{"formula": "monoclinic MgBeCd2Te4", "sg": "Cm, #8", "xc": "HSE", "calculated largest energy gap near the Fermi level [eV]": 2.261, "calculated E_LUMO − E_HOMO [eV]": 2.261}